DFT results

The $\mathrm{V_{Se}}^{0}$ defect (next to 3 W) in WSnS$_{2}$Se$_{2}$ (P3m1) (24-atom cell) was studied in rev-vdW-DF2, where its electronic density of states near the Fermi level (within about 0.4 eV) equals 0.387 states/eV per atom.